Computed values

1. H2O2-mediated Si–O bond scission in the SiO2 model cluster Si(OH)3-OSi(OH)3 in water without cleavage of the etchant's O–O bond, 3 additional explicit H₂O, etchant at 1 mol L⁻¹, associative reaction path: r2SCAN-D4/SMD//B3LYP-D4 (remark: this method missed its lab check; the change with temperature is unreliable) log10 k (Eyring, per bond, k in s⁻¹, 80 °C, 1 M etchant) 1.0
2. HF attack in water that cleaves the Si–O bond of Si(OH)3-OAs(OH)2 (a molecular model of arsenic-doped oxide), 3 additional explicit H₂O, etchant at 1 mol L⁻¹, associative reaction path: B3LYP-D4/C-PCM (remark: this method missed its lab check) Gibbs free energy at 25 °C of the upper point relative to the lower point (points taken from the ωB97M-V barrier) 46.0 kJ mol⁻¹
3. alpha-Al2O3 (R-3c), F on O's site next to a vacancy of O, charge 0, spin 1/2, about C1 symmetry, nucleus: Al with 3 O at 1.87 to 2.05 Å, with the most spin: PBEsol on HSE06 geometries quadrupole coupling constant CQ(²⁷Al) -11.6 MHz, Voronoi spin population of the atom 0.241 electrons
4. N_O defect in a-In-Ga-Zn-O with a cation ratio of In:Ga:Zn = 1:1:2, on a threefold-coordinated O site with Ga (1.79, 1.85 Å) and Zn (1.94 Å) neighbors in the pristine host: DFT-r2SCAN (remark: a learned potential made the glass; not checked against measurements, and a related check on crystals missed; the RPA puts such levels lower in energy; one site in one model) (+/-) thermodynamic transition level below the conduction band edge 0.67 eV